DFT-PBEsol gives Sn3Cu2La [#191] (in the unit cell of LaCu2Ga3) a calculated band gap of 0.00 eV.
hybrid DFT (HSE06) predicts that InTaSeCl4 [#5] has a calculated band gap of 2.34 eV.
DFT (r2SCAN) predicts that MgAgCl3 [R-3] (+4.5% biaxial strain in the (0001) plane) has a calculated band gap of 3.67 eV.
hybrid DFT (HSE06) gives ZrHfCa2SbP3 [#6] ((001) plane strained biaxially by +1%, remaining dimensions unchanged) a calculated band gap of 0.00 eV.
HISS predicts that GaInCa2N2 [#99] (pressurized to 3 GPa) has a calculated band gap of 0.00 eV.
hybrid DFT (HSE06) gives Bi4Sr4Rb3K [#107] ((001) plane strained biaxially by +3.6%, remaining dimensions unchanged) a calculated band gap of 0.96 eV.
WC predicts that zinc-blende beryllium telluride (+6.75% shear deformation between [110] and [001]) (remark: doubtful: the pseudopotential, basis or grid may have caused an error) has a calculated band gap of 2.46 eV. In experiments on unstrained BeTe (zinc blende, F-43m), the band gap is 2.8 eV (300 K, indirect, optical reflection).
hybrid DFT (HSE06) gives Cu3Ti [#225] (in the unit cell of VCu3) a calculated band gap of 0.00 eV.
hybrid DFT (HSE06) predicts that Ti4C3N [#65] has a calculated band gap of 0.00 eV.
DFT-PBEsol gives ZrYF6 [#225] (uniaxial [110] strain of +1.5%, laterally clamped) a calculated band gap of 0.00 eV.
hybrid DFT (HSE06) gives Zr4Hf [#71] ((010) biaxial strain, ε = +2%) a calculated band gap of 0.00 eV.
hybrid DFT (HSE06) gives AuAlS2 [P2/c] (+2.25% uniaxial strain along [001], other dimensions held) a calculated band gap of 1.52 eV.